DFT results

* initially clean monoclinic HfO2(-111) with 3.1 S per nm² substituted for O, recoil ejection of HfS from the surface, kick along the outward normal to the group HfS as a whole with ligands that it shared with its neighbours, which has 4 Hf-O, 1 Hf-S and 1 S-Hf bonds to the surface and whose Hf lies 1.48 Å below the highest atom, 1.31 nm² cell at 0 K: r2SCAN meta-GGA (remark: not checked against measurements) frozen-atom removal energy (to take neutral HfS far away with every atom frozen) 17.65 eV
* Si(111), with one H on each top Si atom, then modified (H replaced by I: 5.2 per nm²), recoil ejection of I from the surface, kick along the outward normal to the I atom, which has 1 I-Si bond to the surface and is outermost, 1.15 nm² cell at 0 K: HSE06 on r2SCAN geometries (remark: the same calculation in r2SCAN missed its lab check on differences between elements' cohesive energies) frozen-atom removal energy (to take neutral I far away with every atom frozen) 2.72 eV
* α-cristobalite SiO2(101) with 4.9 F per nm², then modified (O replaced by 2 F: 3.7 per nm²), recoil ejection of OSiF3 from the surface, kick along the outward normal to the group OSiF3 as a whole, which has 1 O-Si bond to the surface and whose O lies 2.54 Å below the highest atom, 1.63 nm² cell at 0 K: PBEsol on r2SCAN geometries (remark: not checked against measurements) frozen-atom removal energy (to take neutral OSiF3 far away with every atom frozen) 6.48 eV